Calculated properties

the gas-phase reaction In(guan) → In + guan, guan: N,N'-diisopropyl-2-dimethylamidoguanidinato; PBE0-D3(BJ); In-N distance to the leaving ligand in the reactant: 2.314 Å; total Wiberg-Mayer bond order to the leaving ligand: 0.97; Bader charge on the leaving ligand in the reactant: -0.63 e; electronic dissociation energy to unrelaxed fragments: 396 kJ/mol
gas-phase reaction InCl2(NH2) → InCl2 + NH2; PBE0-D3(BJ); In-N distance to the leaving ligand in the reactant: 2.002 Å; total Wiberg-Mayer bond order to the leaving ligand: 0.95; relaxed force constant of the bond that breaks: 258 N/m; Bader charge on the leaving ligand in the reactant: -0.46 e; electronic dissociation energy to unrelaxed fragments: 292 kJ/mol
the gas-phase reaction InH2(NEt2) → InH2 + NEt2; PBE0-D3(BJ); In-N distance to the leaving ligand in the reactant: 2.026 Å; total Wiberg-Mayer bond order to the leaving ligand: 1.01; relaxed force constant of the bond that breaks: 282 N/m; Bader charge on the leaving ligand in the reactant: -0.52 e; electronic dissociation energy to unrelaxed fragments: 274 kJ/mol
gas-phase reaction In(NMe2)3 → In(NMe2)2 + NMe2; PBE0-D3(BJ); In-N distance to the leaving ligand in the reactant: 2.021 Å; total Wiberg-Mayer bond order to the leaving ligand: 0.87; relaxed force constant of the bond that breaks: 252 N/m; Bader charge on the leaving ligand in the reactant: -0.54 e; electronic dissociation energy to unrelaxed fragments: 234 kJ/mol
the gas-phase reaction InCl2(NC4H8) → InCl2 + NC4H8, NC4H8: pyrrolidino; PBE0-D3(BJ); In-N distance to the leaving ligand in the reactant: 1.981 Å; total Wiberg-Mayer bond order to the leaving ligand: 0.94; relaxed force constant of the bond that breaks: 279 N/m; Bader charge on the leaving ligand in the reactant: -0.45 e; electronic dissociation energy to unrelaxed fragments: 236 kJ/mol
gas-phase reaction In(NH2)2(NMe2) → In(NH2)(NMe2) + NH2; PBE0-D3(BJ); In-N distance to the leaving ligand in the reactant: 2.028 Å; total Wiberg-Mayer bond order to the leaving ligand: 0.91; relaxed force constant of the bond that breaks: 239 N/m; Bader charge on the leaving ligand in the reactant: -0.53 e; electronic dissociation energy to unrelaxed fragments: 305 kJ/mol
the gas-phase reaction InH2(NEtMe) → InH2 + NEtMe; PBE0-D3(BJ); In-N distance to the leaving ligand in the reactant: 2.025 Å; total Wiberg-Mayer bond order to the leaving ligand: 1.00; relaxed force constant of the bond that breaks: 284 N/m; Bader charge on the leaving ligand in the reactant: -0.52 e; electronic dissociation energy to unrelaxed fragments: 270 kJ/mol
gas-phase reaction InEt2(hmds) → InEt2 + hmds, hmds: bis(trimethylsilyl)amido; PBE0-D3(BJ); In-N distance to the leaving ligand in the reactant: 2.107 Å; total Wiberg-Mayer bond order to the leaving ligand: 0.67; relaxed force constant of the bond that breaks: 196 N/m; Bader charge on the leaving ligand in the reactant: -0.63 e; electronic dissociation energy to unrelaxed fragments: 373 kJ/mol